DFT results

Pr4Pt3Te (P63/mmc) | r²SCAN+rVV10, with independent particles | film k at 365 nm: 2.51 | film n at 365 nm: 3.22
tetragonal Mg14AgIn (P4/mmm) | r²SCAN, with independent particles | film k at 365 nm: 3.19 | film n at 365 nm: 0.35
Ca4Ti4O11 (P1) | r²SCAN+U with the gap of HSE06, with independent particles | film k at 365 nm: 0.16 | film n at 365 nm: 2.32
orthorhombic Ba7Al4Ge9 (Fmm2) | r²SCAN, with independent particles | film k at 365 nm: 2.38 | film n at 365 nm: 2.64
gamma-Ti3O5 (C2/c) | r²SCAN+U with the gap of HSE06, with independent particles | film k at 365 nm: 0.22 | film n at 365 nm: 2.09
hcp Tm (P63/mmc) | r²SCAN, with independent particles | film k at 365 nm: 2.95 | film n at 365 nm: 1.69
monoclinic TlZnAsO4 (P2_1) | r²SCAN with the gap of HSE06, with independent particles | film k at 365 nm: 0.00 | film n at 365 nm: 2.02
triclinic V4Mo2O13 (P1) | r²SCAN+U with the gap of HSE06, with independent particles | film k at 365 nm: 0.50 | film n at 365 nm: 2.03
rhombohedral Y3RuO6 (R-3) | r²SCAN with the gap of HSE06, with independent particles | film k at 365 nm: 0.02 | film n at 365 nm: 2.22
monoclinic HgZrS2 (C2/m) | r²SCAN+rVV10, with independent particles | film k at 365 nm: 1.49 | film n at 365 nm: 2.20
orthorhombic NbPt2 (Immm) | r²SCAN, with independent particles | film k at 365 nm: 3.52 | film n at 365 nm: 3.51
monoclinic VSbO5 (C2/c) | r²SCAN+U with the gap of HSE06, with independent particles | film k at 365 nm: 0.00 | film n at 365 nm: 2.22
AlB2-type YB2 (P6/mmm) | r²SCAN, with independent particles | film k at 365 nm: 1.65 | film n at 365 nm: 2.87
cubic Th2Co6B (Fm-3m) | r²SCAN, with independent particles | film k at 365 nm: 3.28 | film n at 365 nm: 3.54
zinc-blende BePo | r²SCAN+rVV10 with the gap of HSE06, with independent particles | film k at 365 nm: 0.41 | film n at 365 nm: 3.94
tetragonal La2FeRhSi2 (P-4m2) | r²SCAN, with independent particles | film k at 365 nm: 2.11 | film n at 365 nm: 2.36